DFT results

r²SCAN+rVV10 predicts that a TiN (100)/MgO₂H₂ (0001) junction has a shortest nearest-neighbor distance across the interface of 1.84 Å and an interface dipole of 1.48 eV.

r²SCAN+rVV10 predicts that an Y₅Si₃ (101̄0)/monoclinic MoTe₂ (001) junction has a work of separation of 1.58 J m⁻², a shortest nearest-neighbor distance across the interface of 2.94 Å and a ΔΦ (Y₅Si₃ relative to MoTe₂) of -1.76 eV.

r²SCAN+rVV10 predicts that a WC (112̄0)/Zr₂InN (0001) junction has a work of separation of 4.97 J m⁻², a shortest nearest-neighbor distance across the interface of 2.19 Å and a ΔΦ (WC relative to Zr₂InN) of 0.171 eV.

r²SCAN+rVV10 predicts that Pm-3m ZrRu(110) on F-43m ZnS(110) has a shortest nearest-neighbor distance across the interface of 2.43 Å and an interface dipole of 0.326 eV.

r²SCAN+rVV10 predicts that a LiF (100)/PtO₂ (110) junction has a work of separation of 1.05 J m⁻², a shortest nearest-neighbor distance across the interface of 1.95 Å and an interface dipole of -2.43 eV.

r²SCAN+rVV10 with HSE06 band edges gives Ru (0001) bonded to CaSnO₃ (001) an n-SBH of 0.675 eV.

r²SCAN+rVV10 predicts that an Ag (111)/ZnSe (111)A junction, lattice match 3 (remark: this method failed a lab check: work of separation) has a work of separation of 0.869 J m⁻².

r²SCAN+rVV10 with HSE06 band edges predicts that the RbMnF₃ (100)/PbF₄ (001) heterojunction has a conduction band step from PbF₄ to RbMnF₃ of 3.49 eV.

r²SCAN+rVV10 with HSE06 band edges gives F-43m AgI(100) on Pa-3 MgSe2(100) a valence band step from MgSe₂ to AgI of -0.0108 eV and a conduction band step from MgSe₂ to AgI of -0.400 eV.

r²SCAN+rVV10 gives an InGaP₂ (100) [zincblende (110)]/Lu₂Sn₂O₇ (110) junction a work of separation of 0.946 J m⁻², a shortest nearest-neighbor distance across the interface of 1.63 Å and an interface dipole of 0.762 eV.

r²SCAN+rVV10 gives an In (110)/InSe (0001) (P6₃/mmc) junction (remark: this method failed a lab check: work of separation) a work of separation of 0.321 J m⁻².

DFT (r2SCAN) gives Ta₇C₃ [P3̄m1, #164] a cell volume per atom of 14.3 Å3/atom.

DFT (r2SCAN) predicts that ZrAl₂Si [I4̄m2, #119] has a cell volume per atom of 16.4 Å3/atom.

r²SCAN+rVV10 predicts that a Zn₂SnO₄ (101) [spinel (111)]/InGaN₂ (100) [wurtzite (11-20)] junction has a work of separation of 1.81 J m⁻², a shortest nearest-neighbor distance across the interface of 1.89 Å and an interface dipole of -0.955 eV.

r²SCAN+rVV10 with HSE06 band edges gives the CaAgAs (101̄0)/GaSb (111)A heterojunction a valence band step from GaSb to CaAgAs of 0.255 eV.

r²SCAN+rVV10 gives a Mg₂Si (111)/RbHoO₂ (101̄4) junction a work of separation of 0.877 J m⁻², a shortest nearest-neighbor distance across the interface of 2.03 Å and an interface dipole of 2.58 eV.

Experiment gives TiO2 (I41/amd) a formation enthalpy of -224.6 kcal/mol (anatase, 298 K). DFT (r2SCAN) gives anatase (titania) a ΔHf of -3.33 eV per atom.

r²SCAN+rVV10 predicts that a LiZnN (110)/BeS (110) junction has a work of separation of 2.39 J m⁻², a shortest nearest-neighbor distance across the interface of 1.68 Å and an interface dipole of -2.12 eV.

r²SCAN+rVV10 gives a RuO₂ (100)/hexagonal MoTe₂ (0001) junction (remark: this method failed a lab check: work of separation) a work of separation of 0.400 J m⁻².

r²SCAN+rVV10 gives Os(0001) on TaN-ended TaN(11−21) (ε-TaN structure) a work of separation of 3.52 J m⁻², an adhesion energy Wad (capped at twice the metal's surface energy) of 3.52 J m⁻², a wetting angle of 91.9 deg and a metal–substrate distance of 2.30 Å.

HSE06+SOC predicts that In0.5625Ga0.4375As/AlAs0.5625Sb0.4375 on InP(001) has a conduction band step from In₀.₅₆₂₅Ga₀.₄₃₇₅As to AlAs₀.₅₆₂₅Sb₀.₄₃₇₅ of 0.845 eV, a valence band step from AlAs₀.₅₆₂₅Sb₀.₄₃₇₅ to In₀.₅₆₂₅Ga₀.₄₃₇₅As of 0.106 eV, a theoretical bandgap of In₀.₅₆₂₅Ga₀.₄₃₇₅As of 0.601 eV and a theoretical bandgap of AlAs₀.₅₆₂₅Sb₀.₄₃₇₅ of 1.55 eV.

r²SCAN+rVV10 predicts that Ni (001) bonded to bixbyite-type In₂O₃ (110) has a metal–substrate distance of 1.66 Å.

r²SCAN+rVV10 predicts that Im-3m V(100) on Fd-3m Ge(100) (remark: this method failed a lab check: work of separation) has a work of separation of 3.48 J m⁻².

r²SCAN+rVV10 predicts that a Ti₂AlN (0001)/GaSb (111)A junction, lattice match 2 has a shortest nearest-neighbor distance across the interface of 2.59 Å and an interface dipole of 0.879 eV.

r²SCAN+rVV10 predicts that a FeAl₃Si₂ (001)/SiB₃ (100) junction (remark: this method failed a lab check: work of separation) has a work of separation of 3.17 J m⁻².

DFT (r2SCAN) predicts that an amorphous SiO₂/HfO₂ stack with an oxide layer whose cations are 50% barium and 50% zirconium (remark: a learned potential made the glass) has an additional thickness of 2.87 Å and an energy per cation with respect to the bulk crystalline oxide of -0.715 eV.

r²SCAN+rVV10 with HSE06 band edges predicts that Fm-3m CoO(100) on R-3m CuCrO2(1-102) has a valence band step from CuCrO₂ to CoO of -0.0891 eV and a conduction band step from CuCrO₂ to CoO of 0.264 eV.

DFT (r2SCAN) gives Ti₄C₃N [R3̄m, #166] a calculated density of 5.03 g/cm³, an energy above the convex hull of competing phases of 6 meV/atom, a cohesive energy of the solid of 7.04 eV per atom and an electronic DOS g(EF) of 0.18 per eV per atom.

r²SCAN+rVV10 with HSE06 band edges gives the MgCl₂ (0001)/CdTe (110) heterojunction a valence band step from CdTe to MgCl₂ of -3.55 eV and a conduction band step from CdTe to MgCl₂ of 2.16 eV.

hybrid DFT (HSE06) gives BiGaGe₇O₁₈ [P1̄, #2] an n-type DOS effective mass md* at the HSE06 level of 0.33 m_e, an electron complexity factor (HSE06) of 0.9, a smallest principal electron effective mass (HSE06) of 0.30 m_e, a HSE06 conduction-band effective mass in the heavy-mass direction of 0.41 m_e, a minimum same-k energy spacing from the lowest conduction band to the next near the conduction band minimum in HSE06 of 0.27 eV and an assured electron complexity factor (HSE06) of 0.9.

DFT (r2SCAN) predicts that the K/CdSe (0001) interface has an interface energy E_int of -1.90 J m⁻².

r²SCAN+rVV10 gives an Ir (111)/ZrTe (101̄1) junction, lattice match 2 a shortest nearest-neighbor distance across the interface of 2.53 Å and a ΔΦ (Ir relative to ZrTe) of 2.38 eV.